First-principles data

monoclinic Ga2O3, N diffusing interstitially, path: the lowest for long-range travel along one line, charge +3; r2SCAN (remark: a rival form or path lies close; not checked against measurements); activation volume for migration (positive when the barrier increases with pressure): -0.1 Å^3; slope of migration energy vs. tensile biaxial strain in the (001) plane: -48 meV/%; strain derivative of the migration barrier for uniaxial stress along [100] (tensile strain positive): 19 meV/%
reaction WOF4(g) + 5 SiH3Cl(g) → WSi2(s) + 2 SiF2(g) + SiO(g) + 5 H2(g) + 5 HCl(g); optB88-vdW//rev-vdW-DF2 (remark: this method missed its lab check, putting depositions too far uphill); ZPE-uncorrected reaction energy (electronic energies only): 4.35 eV; reaction free energy ΔG(T = 200 °C, pi = 1 bar for each gas): -0.08 eV; reaction free energy ΔG(T = 300 °C, pi = 1 bar for each gas): -0.93 eV; reaction free energy ΔG(T = 400 °C, pi = 1 bar for each gas): -1.78 eV